{"formula": "HfO₂ in the polar orthorhombic Pca2_1 structure with Ta replacing 12.5% of the cations and 3.12% of the cation sites left empty for charge compensation", "case": "fully relaxed, one Hf₂₇Ta₄O₆₄ SQS, uniform shift-across (SA) switching path through Pbcm, O passing through the cation planes", "xc": "PBEsol", "remark": "the same calculation in r2SCAN+rVV10 missed its lab check; real films switch at far lower fields", "intrinsic coercive field for forward switching, from the steepest slope of the energy path [MV/cm]": 20.9, "homogeneous-switching coercive field from the path's steepest slope, backward [MV/cm]": 22.5}
{"formula": "polar orthorhombic (Pca21) HfO2 with Sr on 3.12% of the cation sites and compensating vacancies on 1.56% of the O sites", "case": "(001) film at 0% biaxial strain, one quasi-random Hf31SrO63 cell, uniform polarization reversal through the tetragonal structure", "xc": "PBEsol", "remark": "the same calculation in r2SCAN+rVV10 missed its lab check; the tetragonal structure is distorted; real films switch at far lower fields", "intrinsic coercive field for forward switching, from the steepest slope of the energy path [MV/cm]": 16.9, "homogeneous-switching coercive field from the path's steepest slope, backward [MV/cm]": 10.8}
{"formula": "wurtzite AlN with Sc on 8.33% of the cation sites", "case": "(0001) film at -3% biaxial strain, one quasi-random Al44Sc4N48 cell, uniform polarization reversal through the layered hexagonal structure", "xc": "r2SCAN", "remark": "the same calculation in r2SCAN+rVV10 missed its lab check; real films switch at far lower fields", "intrinsic coercive field for forward switching, from the steepest slope of the energy path [MV/cm]": 49.4, "homogeneous-switching coercive field from the path's steepest slope, backward [MV/cm]": 49.4}
{"formula": "Hf₀.₅Zr₀.₅O₂:(La,Ta) in the polar Pca2₁ phase, on 12.5% and 12.5% of cation sites respectively", "case": "fully relaxed, one Hf₁₂Zr₁₂La₄Ta₄O₆₄ SQS, uniform shift-across (SA) switching path through Pbcm, O passing through the cation planes", "xc": "PBEsol", "remark": "the same calculation in r2SCAN+rVV10 missed its lab check; the polar phase is strongly distorted; real films switch at far lower fields", "intrinsic coercive field for forward switching, from the steepest slope of the energy path [MV/cm]": 12.7, "homogeneous-switching coercive field from the path's steepest slope, backward [MV/cm]": 14.7}